* Ag₂CdGeTe₄ [I4̄], neutral Ge_{Cd}, 32-atom supercell, referenced to the pure elements: SCAN+rVV10 (remark: doubtful: it includes the strain energy of another functional's geometry) defect formation enthalpy ΔH_f 1.58 eV
* AlB2-type hafnium diboride [P6/mmm], Li_{Hf}, substituted fraction x = 1/8: r2SCAN DOS within ~0.4 eV of E_F 0.127 states/eV per atom
* Hf₂VC₃ [I4/mmm]: r2SCAN a-axis lattice constant 3.196 Å, lattice constant c 13.38 Å
* ScMoB₂ [Amm2]: rev-vdW-DF2 calculated electronic band gap 0.00 eV